Al4PAs3 (space group Pm), neutral Al-on-P antisite, 32-atom cell
functional: r²SCAN
computed max. energy gap near EF: 0.886 eV
computed occupied-unoccupied gap: 0.284 eV

Ge4Sn3Si3C6 (space group Cm)
functional: HSE
computed electronic band gap: 0.00 eV